Calculated properties

Q: What does PBEsol give for SrTiSb2 (#166)?
A: The electronic DOS in a window of about ±0.2 eV centered on the Fermi energy is 0.389 states/eV per atom and the mean carrier speed at the Fermi energy is 4.241 10⁵ m/s.

Q: What does PBEsol give for Cd2SeTe (P4/nmm) (+3% uniaxial strain along [100], other dimensions held)?
A: The electronic DOS in a window of about ±0.2 eV centered on the Fermi energy is 0.359 states/eV per atom, the energy relative to the unstrained structure is 5.680 meV atom⁻¹ and the uniaxial stress (tension positive) is 2.475 GPa.